Calculated properties

compound & symmetry & case & theory & DOS within ~0.2 eV of E$_{F}$ [states/eV per atom] & spin polarisation in the vicinity of the Fermi level [%] & maximum local spin moment [μB] & magnetocrystalline anisotropy energy E$_{MCA}$ (positive favors an easy axis) [meV/atom] & volumetric magnetocrystalline anisotropy K$_{mc}$ (positive for easy axis, negative for easy plane) [MJ/m³] & local orbital moment on the most magnetic species [μB] \\
\hline
SrMnP & P4/nmm & at 1.5 GPa & LDA & 0.769 & -41.78 & 1.295 & 0.093 & 0.740 & 0.026 \\